First-principles data

According to rev-vdW-DF2, Al(iPr-amd)(CH₃) adsorbed on Al-terminated NiAl(100) (iPr-amd: N,N'-diisopropylacetamidinate) has a work function change on adsorption (one adsorbate per 1.49 nm²) of -0.68 eV and a highest harmonic wavenumber of the adsorbate of 3059 cm-1.